When the (20-21) surface of ThAuSi (space group P-6m2) is calculated with r2SCAN meta-GGA, the surface formation energy is 1.51 J/m2. We ran a photodiode's simulation (drift-diffusion, with HSE06's gap and AMSET on r2SCAN's bands) on perite PbBiO2Cl and found that its efficiency-bandwidth product is 0.00 GHz. When RhSb (space group Pnma) is calculated with Meep, on r2SCAN, the wire-grid polarisation extinction ratio for 365 nm light is 31.1 dB and the WGP transmission T (λ = 365 nm) is 65 %. When tetragonal ZrSiTe (space group P4/nmm) is calculated with the bands' velocities (r2SCAN, with PBEsol's spin-orbit correction), the r2SCAN plasma energy including any spin-orbit correction is 2.94 eV.